DFT (LDA) gives HfZrWTiTe8 (C2) (remark: doubtful: it includes the strain energy of another functional's geometry) a ΔH_mix relative to Zr2WTiTe8 (C2/m) and Hf2WTiTe8 (C2/m) of -0.550 meV per atom.